DFT results

compound	space group	case	method	result
MnFePd3Ni3	P2/m	-	revTPSS	total magnetic moment per atom 1.21 μB per atom
Hg2STe	P4/mmm	on the lattice of Eu2STe	WC	DOS within ~0.2 eV of E_F 0.675 states/eV per atom; avg. Fermi velocity v_F 4.926 10⁵ m/s